We ran r2SCAN on B-for-Si substitution at the Σ5 (210)[001] STGB of fluorite NiSi₂ (solute swapped for a Si atom 0.2 Å from the plane of the boundary, one per 1.30 nm² of boundary area) (remark: not checked against measurements) and found that its segregation energy E_seg (zero: solute substituting in bulk NiSi₂, negative: bound) is -0.40 eV.